Computed values

Formula & System & Functional & Remark & Result \\
\hline
H2_ads → 2 H_ads on Rh(111) (CO precoverage = 9.9 nm⁻²) & simulation cell of 1.01 nm² in the surface plane & rev-vdW-DF2 & this method missed its lab check on clean surfaces' barriers & activation barrier from the adsorbed reactant 0.08 eV; reverse activation barrier from the separately adsorbed products 0.50 eV; energy of the transition state relative to the gas-phase reactant -0.06 eV; energy of the transition state less that on the clean surface, both relative to the gas 0.38 eV \\
SiF3N(CH3)2* dissociation to SiF2N(CH3)2* + F* on Si-terminated RhSi(011), a MnP-type structure indexed with b < a < c & - & optB88-vdW//rev-vdW-DF2 & the same calculation in rev-vdW-DF2 missed its lab check; the saddle is mainly another motion than the bond's breaking & activation barrier from the adsorbed reactant 0.28 eV; energy of the transition state relative to the gas-phase reactant -0.68 eV \\
reaction Ru(PhEt)(chd)* → Ru(cyclo[C(CHCH3)CHCHCHCHCH])(chd)* + H* on Ru(0001) precovered with 7.5 NH per nm² & 1.59 nm² cell, PhEt: ethylbenzene, chd: 1,3-cyclohexadiene & r2SCAN+rVV10//rev-vdW-DF2 & the same calculation in rev-vdW-DF2 missed its lab check on clean surfaces' barriers & activation barrier from the adsorbed reactant 0.25 eV \\
reaction Mo(PhEt)2* → Mo(cyclo[C(CHCH3)CHCHCHCHCH])(PhEt)* + H* on Mo(110) precovered with 0.6 PhEt per nm² & 1.75 nm² cell, PhEt: ethylbenzene & RPBE//rev-vdW-DF2 & the reactant is unbound in this method, so this means little & activation barrier from the adsorbed reactant 0.21 eV \\
the reaction SiFI2* → SiFI* + I* on Si-terminated tetragonal MoSi2(112) & - & optB88-vdW//rev-vdW-DF2 & the same calculation in rev-vdW-DF2 missed its lab check & activation barrier from the adsorbed reactant 0.03 eV \\
reaction Al(C2H5)(Cp)* → Al(Cp)* + C2H5* on Al-terminated γ-TiAl(110) & - & RPBE//rev-vdW-DF2 & the saddle has no imaginary mode on a rigid slab & activation barrier from the adsorbed reactant 0.03 eV \\
SiI2CH2CHCH2* → SiICH2CHCH2* + I* on Ni/Si-terminated NiSi(111) & - & r2SCAN+rVV10//rev-vdW-DF2 & the same calculation in rev-vdW-DF2 missed its lab check & activation barrier from the adsorbed reactant 0.12 eV \\
Al3Sc(111), Al/Sc-terminated: C2H2* → 2 CH* & - & rev-vdW-DF2 & this method missed its lab check & activation barrier from the adsorbed reactant 1.06 eV; energy of the transition state relative to the gas-phase reactant -1.29 eV \\
breakup of surface-bound CHCCHCC into an adsorbed CCCHCC fragment and one hydrogen adatom on the scandium/silicon-terminated (010) face of ScSi (c the shortest axis, b the longest) & - & optB88-vdW//rev-vdW-DF2 & the same calculation in rev-vdW-DF2 missed its lab check & activation barrier from the adsorbed reactant 0.90 eV \\
TaN(10-11) surface reaction Ta(NH)Cl3* → TaNCl3* + H* (ε phase, N-terminated slab) & - & rev-vdW-DF2 & this method missed its lab check & activation barrier from the adsorbed reactant 0.72 eV \\
NH decomposition (NH* → H* + N*) over Ir(111) already covered by 5.8 NH per nm² & simulation cell of 1.03 nm² in the surface plane & rev-vdW-DF2 & this method missed its lab check on clean surfaces' barriers; the layer rearranges into a higher form than its reference, and a lower one may exist & activation barrier from the adsorbed reactant 0.96 eV; reverse activation barrier from the separately adsorbed products 0.96 eV; energy of the transition state less that on the clean surface, both relative to the gas 0.65 eV \\
CH3C(CH2)(CH3)NH2* → CH3C(CH2)2NH2* + H* on the Mo/N-terminated β-Mo2N(001) surface & - & RPBE//rev-vdW-DF2 & - & activation barrier from the adsorbed reactant 0.97 eV \\
surface reaction SiH3CH3(a) → SiH2CH3(a) + H(a) on the Si termination of HfSi(210) (unit cell axes b < c < a) & - & r2SCAN+rVV10//rev-vdW-DF2 & the same calculation in rev-vdW-DF2 missed its lab check & activation barrier from the adsorbed reactant 0.21 eV; energy of the transition state relative to the gas-phase reactant -1.14 eV \\
the reaction AlBr3* → AlBr2* + Br* on Al-terminated Al3Ta(110) & - & RPBE//rev-vdW-DF2 & - & activation barrier from the adsorbed reactant 0.28 eV; energy of the transition state relative to the gas-phase reactant -1.19 eV \\
reaction Cu(acac)2* → Cu(CH3C(O)CHC(CH2)O)(acac)* + H* on Al-terminated θ-CuAl2(001) precovered with 1.6 acac per nm² & 1.83 nm² cell, acac: acetylacetonate & r2SCAN+rVV10//rev-vdW-DF2 & the same calculation in rev-vdW-DF2 missed its lab check on clean surfaces' barriers; the surface itself rearranges; the layer rearranges into a higher form than its reference, and a lower one may exist; it may split as it lands & activation barrier from the adsorbed reactant 1.16 eV \\